wurtzite GaN (space group P63mc), Ca on Ga's site next to In on Ga's site, charge 0, spin 1/2, about C1 symmetry, nucleus: Ga with 4 N at 1.92 to 1.98 Å, 1.98 Å from the atom with the most spin by HSE (remark: the isotropic part lacks core polarization) => ⁶⁹Ga isotropic hyperfine coupling -81.5 MHz, ⁶⁹Ga anisotropic hyperfine parameter b (A∥ = a + 2b) -2.07 MHz